Simulation summary

At the LAK on r²SCAN geometries level, an O atom (bonded to 1 Ga and 2 Zn at 1.86 to 1.90 Å) in a-InGaZnO4 model prepared by cooling at 3 K/ps (quenched sample no. 4, free of defects) (remark: such values missed their lab check; a learned potential made the glass) shows a ¹⁷O quadrupole coupling constant (C_Q) of 3.76 MHz.
At the rev-vdW-DF2 level, SiF3I* ⟶ SiF2I* + F* at the Si-terminated (011) facet of IrSi (lattice constants b < a < c) (remark: this method missed its lab check; the path may rise further; only an estimate, as no saddle converged; further bonds break past the saddle) shows a forward barrier Ea,fwd, referenced to the adsorbed reactant of 0.50 eV and a TS energy vs. gas-phase reactant of 0.08 eV.
At the r²SCAN + Boltzmann transport with a constant relaxation time level, tetragonal MgRuSn4 (#140) (after r2SCAN structural relaxation) (remark: this method missed its lab check on Hall coefficients for a constant mean free path; the mean Hall coefficient's sign depends on the scattering that is assumed; so anisotropic that a polycrystal's value can lie far from the mean) shows an ordinary Hall coefficient for B ∥ a and ωcτ ≪ 1 at 295 K (RH < 0 for electrons) of 12.6 ×10⁻¹⁰ m³/C, an ordinary part of the weak-field Hall coefficient at 295 K for H//c (RH < 0 if electron-like) of 15.8 ×10⁻¹⁰ m³/C and an orientationally averaged weak-field ordinary Hall coefficient at 295 K of 13.7 ×10⁻¹⁰ m³/C.
According to DFT-HSE06, tetragonal AuTl2 (#140) (after r2SCAN structural relaxation) has an average carrier speed at the Fermi level of 10.8 ×10⁵ m/s.
At the harmonic transition-state theory on RPBE//rev-vdW-DF2 level, the reaction SiCl4* → SiCl3* + Cl* on Si-terminated tetragonal MoSi2(112) precovered with 12.1 O per nm² (1.24 nm² cell) (remark: the surface itself rearranges; the layer has a lower arrangement that the search missed; may include a further rebuilding of the surface; the reactant is unbound in this method, so this means little) shows a log10 of the forward rate constant in s⁻¹ at 200 °C of -1.4, a log10 of the forward rate constant in s⁻¹ at 300 °C of 1.1 and a log10 of the forward rate constant in s⁻¹ at 400 °C of 2.9.
At the ωB97M-V//r²SCAN+rVV10 level, the reaction [C5H9O2]* + Mo(CO)6 → [C5H9O2]Mo(CO)5* + CO at a full inhibitor layer of pivalic acid (bound by tBuCOOH + OH* → C5H9O2* + H2O; 2.8 per nm²), less one molecule per cell, on amorphous SiO2 with 4.1 OH per nm² (1.45 nm² cell) (remark: not checked against measurements; one patch of a glass that a learned potential made; the slab has a lower form) shows a reaction energy from the separated reactants to the adsorbed products of 0.14 eV.
At the rev-vdW-DF2 level, the reaction Co(CH3C(CH2)CH3)(tmeda)Cl* → Co(tmeda)Cl* + CH3C(CH2)CH3* on Al/Co-terminated CoAl(110) (tmeda: tetramethylethylenediamine) (remark: this method puts whole depositions too far uphill; a bond is so stretched that an adsorbate may be little more than its pieces) shows a ΔE of reaction with adsorbates at infinite separation of -1.09 eV.
According to LAK on r²SCAN geometries, R3m InGaZnO4 with 25% of the Zn atoms replaced by Be (3.1×10²¹ cm⁻³) (crystal with separate Ga and Zn layers, neutral dopants in a periodic supercell, undoped r2SCAN lattice parameters, without SOC) (remark: not checked against measurements) has a number of free carriers per dopant atom in the host bands of 0.00.
According to binary-encounter-Bethe (BEB) theory on Hartree-Fock orbitals with an ωB97M-V threshold, gaseous SnH3(NH2) (name: amidotrihydridotin) (remark: not checked against measurements) has a 10 eV total electron ionisation (EI) cross-section of 0.0578 Å², a 12 eV total electron ionisation (EI) cross-section of 0.341 Å², a 15 eV total electron ionisation (EI) cross-section of 1.42 Å², a 20 eV total electron ionisation (EI) cross-section of 3.31 Å², a 30 eV total electron ionisation (EI) cross-section of 5.83 Å² and a 50 eV total electron ionisation (EI) cross-section of 7.55 Å².
At the RPBE-D3//r²SCAN+rVV10 level, atomic H adsorbed on bare diamond(100), with symmetric dimers (2×1) (coverage of 0.99 nm⁻²) (remark: the same calculation in r2SCAN+rVV10 missed its lab check) shows a ΔE_ads (negative means binding) of -3.92 eV and a binding energy relative to ½ H2 (negative = more stable than ½ H2) of -1.63 eV.
At the B2GP-PLYP-D3(BJ)//ωB97X-D3(BJ) level, the gas-phase dissociative ionization e⁻ + AsCl2(NHMe) → AsCl(NHMe)⁺ + Cl + 2 e⁻ (remark: not checked against measurements) shows a thermodynamic threshold (T = 0 K) of 10.28 eV.
According to a mean-field microkinetic model on RPBE//rev-vdW-DF2 (worse than guessing on published processes), the three-pulse thermal ALD process for Al3Ta with TaF5 first, AlI3 second and H2 third on Al-terminated Al3Ta(110) (doses: 10 Pa for 2 s then 100 Pa for 10 s then 100 Pa for 10 s, with 5 s purges) (remark: this model missed its lab check; no growth of Al3Ta; that may be false, as this functional puts deposition too far uphill) has a net Al GPC at 200 °C of 0.00 atoms/nm² and a net Ta GPC at 200 °C of 0.10 atoms/nm².